DFT results

At the r²SCAN+rVV10 level, CsSc7In6Te14 (R-3) shows a net magnetic moment of 0.00 μB/atom.
According to r2SCAN meta-GGA, PdSnTe (P2_13) has a net magnetic moment of 0.00 μB/atom.
At the DFT (PBEsol) level, NaSc27Sb6N24 (P31m) shows a net magnetic moment of 0.00 μB/atom.
At the r2SCAN meta-GGA level, IrSiP3 (Pc) shows a net magnetic moment of 0.00 μB/atom.
At the r²SCAN+rVV10 level, LiLa3SiS7 (P6_3) shows a net magnetic moment of 0.00 μB/atom.
At the r2SCAN meta-GGA level, Be2GaPN4 (I-4) shows a net magnetic moment of 0.00 μB/atom.
According to r²SCAN+rVV10, NaY2Te4 (R-3m) has a net magnetic moment of 0.00 μB/atom.
At the r2SCAN meta-GGA level, Ca2SnO4 (Pnma) shows a net magnetic moment of 0.00 μB/atom.
At the r2SCAN meta-GGA level, Na3Bi(BO3)2 (P2_1/c) shows a net magnetic moment of 0.00 μB/atom.
At the r2SCAN meta-GGA level, Tl4In2Cr3Hf3Se16 (P2) shows a net magnetic moment of 0.00 μB/atom.
At the r2SCAN meta-GGA level, Ni12Zn3Si (Im-3m) shows a net magnetic moment of 0.30 μB/atom.
According to r2SCAN meta-GGA, Ra3GaN3 (Pnma) has a net magnetic moment of 0.00 μB/atom.